Calculations on chalcopyrite AgAlSe2 (I-42d) (+3% biaxial strain in the (110) plane) with PBE+D3(BJ) yield a calculated minimum direct band gap of 1.134 eV. Experiment gives unstrained AgAlSe2 (chalcopyrite, I-42d) a band gap of 2.55 eV.
Calculations on CoPdSbAs (Pmm2) (-2.4% biaxial strain in the (001) plane) with PET-OMAD-S (machine-learned potential) yield a volume per atom of 16 Å³/atom.
Calculations on As2B2InP (P3m1, #156) with DFT-PBEsol yield a ΔHf of 0.0 eV per atom.
With DFT-PBE, we obtain for ordered Zr0.6Ti0.4O2 (I4/mmm, #139) (remark: doubtful) a harmonic mean of the directional hole effective masses of 0.651 m_e.